Calculated properties

We ran derived from HSE06 and from a hydrogen-like model (on r2SCAN's band mass) on a Ga_Ge center in ZnCdGe2P4 (space group No. 82) and found that its depth of the dopant acceptor level from the nearest band edge is 0.03 eV. When a Ca_Nd center in TaNd3O7 (space group No. 20) is calculated with derived from HSE06, and from the study of a defect (r2SCAN, against HSE06's band edges, with one trapped carrier's self-interaction removed) (remark: 4f levels left out), the depth of the dopant acceptor level from the nearest band edge is 0.89 eV.